According to GGA-PBEsol, tetragonal BaTiO3 (P4mm) has a lowest optical phonon frequency at Γ (imaginary shown as negative) of -110.6 cm⁻¹.
At the PET-OMat-S (machine-learned potential) level, MnPtNi6 (Pmm2) shows a lowest optical phonon frequency at Γ (imaginary shown as negative) of 108.6 cm⁻¹.
According to PET-OMat-S (machine-learned potential), Lu2RuFeSi2 (P-4m2) has a lowest optical phonon frequency at Γ (imaginary shown as negative) of 89.55 cm⁻¹.
According to SevenNet-0 (machine-learned potential), BaPbHf2O6 (Pmm2) has a lowest optical phonon frequency at Γ (imaginary shown as negative) of 34.83 cm⁻¹.
At the WC level, lead metastannate (P4mm) shows a lowest optical phonon frequency at Γ (imaginary shown as negative) of -34.61 cm⁻¹.
At the DFT-LDA level, gallium phosphide (P6_3mc) (in the GaAs lattice) shows a lowest optical phonon frequency at Γ (imaginary shown as negative) of 82.84 cm⁻¹.
According to GGA-PBEsol, Cs2SnCdCl6 (P4/mmm) (in the Cs2SnGeCl6 lattice) has a lowest optical phonon frequency at Γ (imaginary shown as negative) of 30.65 cm⁻¹.
At the PET-MAD-S 1.6 (machine-learned potential) level, CoNiSi4 (P4/mmm) (+2% (001) biaxial strain, out-of-plane dimension fixed) shows a lowest optical phonon frequency at Γ (imaginary shown as negative) of 184.8 cm⁻¹.